Computed values

With PET-OMat-S (machine-learned potential), we obtain for W7Ta (P2/m) a bulk modulus of 281 GPa. With MS2, we obtain for cubic tantalum monocarbide a bulk modulus of 349 GPa. As measured, it has a bulk modulus of 283 GPa (rock salt, single crystal, from measured single-crystal elastic constants). With PBE, we obtain for lithium indium sulfide (P3m1) a bulk modulus of 33 GPa. Calculations on YTi3N4 (Pm-3m) with PET-OMat-S (machine-learned potential) yield a bulk modulus of 228 GPa. Calculations on Pt3Cd (Pm-3m) with r2SCAN yield a bulk modulus of 212 GPa. Calculations on PtAu (R-3m) with PBE yield a bulk modulus of 192 GPa. With EAM (force field), we obtain for dhcp aluminium (P6_3/mmc) a bulk modulus of 74 GPa. As measured, Al (Fm-3m) has a bulk modulus of 75.5 GPa (99.996% purity). Calculations on Hg2CdTe3 (Imm2) with MACE-MPA-0 (machine-learned potential) yield a bulk modulus of 36 GPa. With CHGNet 0.3.0 (machine-learned potential), we obtain for cubic Laves phase LaAl2 (Fd-3m) a bulk modulus of 63 GPa. As measured, it has a bulk modulus of 69 GPa. With GFN1-xTB (tight binding), we obtain for SiGe (P63/mmc) a bulk modulus of 104 GPa. With vdW-DF-C09, we obtain for 2H-indium(III) arsenide a bulk modulus of 55 GPa. Experiment gives InAs (zincblende, F-43m) a bulk modulus of 60 GPa. Calculations on ordered Sn0.5Si0.5S2 (P2) with MACE-MPA-0 (machine-learned potential) yield a bulk modulus of 22 GPa. With PBEsol, we obtain for WZrC2 (P4/mmm) (lattice fixed to that of ZrTaC2) a bulk modulus of 259 GPa. Calculations on SnSi5 (P3m1) with PET-OMat-S (machine-learned potential) yield a bulk modulus of 74 GPa. Calculations on NiAl3 (Pm-3m) with PBEsol yield a bulk modulus of 131 GPa. With PET-OMat-S (machine-learned potential), we obtain for Sn2Ag3Ta3 (P4mm) a bulk modulus of 112 GPa. Calculations on SnTl2F6 (P-3m1) with CHGNet 0.3.0 (machine-learned potential) yield a bulk modulus of 20 GPa. With PBEsol, we obtain for cubic CaTiO3 (Pm-3m) a bulk modulus of 189 GPa. Measurements on CaTiO3 (Pnma) find a bulk modulus of 176 GPa. Calculations on Sc2GaN3 (I4/mmm) (on the lattice of Sc2InN3) with SevenNet-l3i5 (machine-learned potential) yield a bulk modulus of 136 GPa. With MACE-MPA-0+D3(BJ) (machine-learned potential), we obtain for AuLiO (I4/mmm) a bulk modulus of 80 GPa. With PET-OMAD-S (machine-learned potential), we obtain for MoWV2Si8 (Cmm2) a bulk modulus of 192 GPa. Calculations on Co8AlMo2Ti (P3m1) with EAM (force field) yield a bulk modulus of 152 GPa. With PBE, we obtain for SrPdO2 (P4/mmm) (on the lattice of BaPdO2) a bulk modulus of 63 GPa. Calculations on Zr3SrBa2O9 (Cmmm) with rigid-ion Morse (force field) yield a bulk modulus of 181 GPa. With PET-MAD-S 1.6+D3(BJ) (machine-learned potential), we obtain for Sr2InSbN4 (C2/m) a bulk modulus of 138 GPa. Calculations on zirconium(IV) selenide (P2_1/c) with PET-OMAD-S (machine-learned potential) yield a bulk modulus of 57 GPa. Calculations on Mg2GeSiO6 (R3) with SevenNet-l3i5 (machine-learned potential) yield a bulk modulus of 175 GPa. With PET-MAD-S 1.6 (machine-learned potential), we obtain for ilmenite-type zinc metagermanate (R-3) a bulk modulus of 191 GPa. With PET-MAD-S 1.6 (machine-learned potential), we obtain for GaIn5N3As3 (Cm) a bulk modulus of 87 GPa. Calculations on scandium orthoaluminate (R3c) with MACE-MPA-0 (machine-learned potential) yield a bulk modulus of 180 GPa. Experimentally, ScAlO3 (GdFeO3-type perovskite, Pnma) has a bulk modulus of 218 GPa (isothermal, from high-pressure compression). Calculations on CuAu-ordered GaP0.5As0.5 with LDA yield a bulk modulus of 84 GPa. Calculations on CsBiMo2O8 (P-3m1) with PBEsol yield a bulk modulus of 23 GPa.